formula & symmetry & system & functional & result \\
\hline
phenanthrene (C$_{14}$H$_{10}$) & - & at 1.5 GPa & r2SCAN+D3(BJ) & computed direct band gap 2.821 eV \\
Sr2RuS4 & I4/mmm & at 2 GPa & PET-MAD-S 1.6 (machine-learned potential) & atomic volume 22.3 Å^3/atom \\
As$_{3}$Ga$_{4}$P & P$\bar{4}$3m & - & r2SCAN & atomic volume 22.1 Å^3/atom \\
Fe7Al & I4/mmm & +2.4% biaxial strain in the (001) plane & HSE06 & near-Fermi-level density of states (DOS, window half-width ≈ 0.2 eV) 0.441 states/eV per atom; spin polarisation near the Fermi level -45.93 %; maximum local spin moment 2.894 Bohr magnetons \\
lutetium scandium oxide LuSc$_{3}$O$_{6}$ & R$\bar{3}$ & - & HSE06 & computed direct band gap 5.926 eV; median energy of optical excitations 10.22 eV \\
Mo-Co-Ni-Pt compound Mo$_{4}$Co$_{2}$NiPt & Pmm2 & - & r2SCAN & computed bandgap 0.00 eV \\
zirconium tritelluride (ZrTe$_{3}$) & Cmcm & at 4.5 GPa & r2SCAN+D3(BJ) & near-Fermi-level density of states (DOS, window half-width ≈ 0.2 eV) 0.260 states/eV per atom \\
Ge$_{2}$P$_{2}$Sr & R$\bar{3}$m & +0.75% uniaxial strain along [0001] & rev-vdW-DF2 & atomic volume 22.4 Å^3/atom \\